Computed values

- triclinic YCu11Zn (P-1, No. 2): r2SCAN average DOS within approximately ±0.4 eV of the Fermi level 0.354 states/eV per atom
- (110)-oriented tetragonal Ni3Cu surface (P4/mmm, No. 123), t_film = 3.5 Å: PET-OMat-S (machine-learned potential) surface energy per unit area 2.19 J m⁻²